Computed values

When PtRh7 (Immm) is calculated with r²SCAN, the average DOS within approximately ±0.4 eV of the Fermi level is 1.414 states/eV per atom.